Calculated properties

theta-Al2O3 (C2/m), vacancy of O next to interstitial H, charge 0, spin 1/2, on the O site with 3 Al at a mean 1.79 Å, about Cs symmetry, nucleus: O with 3 Al at 1.76 to 1.87 Å, 3.07 Å from the atom with the most spin by r²SCAN on HSE06 geometries (remark: this charge is never the stable one) => quadrupole coupling eQVzz/h of ¹⁷O 2.99 MHz, net spin on the atom (in its Voronoi cell) 0.025 electrons
HfO2 (Pca21), Ti on Hf's site next to Zr on Hf's site, charge -1, spin 1/2, about C1 symmetry, nucleus: O with 2 Hf at 2.01 to 2.10 Å and 1 Ti at 2.11 Å, 2.11 Å from the atom with the most spin by r²SCAN on HSE06 geometries (remark: the electron may be partly the host's own) => quadrupole coupling eQVzz/h of ¹⁷O 1.68 MHz, net spin on the atom (in its Voronoi cell) 0.011 electrons
monoclinic ZrO$_{2}$, N–N defect pair (NO–NO), charge +3, spin 1/2, on the O site with 3 Zr at a mean 2.09 Å and the O site with 3 Zr at a mean 2.09 Å, about C1 symmetry, nucleus: O with 4 Zr at 2.15 to 2.27 Å, 2.99 Å from the atom with the most spin by DD-PBE0 on HSE06 geometries (remark: the sign means little, as η is near 1) => quadrupole coupling eQVzz/h of ¹⁷O -0.52 MHz
HfSiO4 (I41/amd), Ti on Hf's site next to a vacancy of O, charge +1, spin 1/2, about Cs symmetry, nucleus: O with 1 Si at 1.62 Å, 1 Hf at 2.09 Å and 1 Ti at 2.16 Å, 2.16 Å from the atom with the most spin, mean of 2 alike by r²SCAN on HSE06 geometries (remark: the sign means little, as η is near 1) => quadrupole coupling eQVzz/h of ¹⁷O -2.52 MHz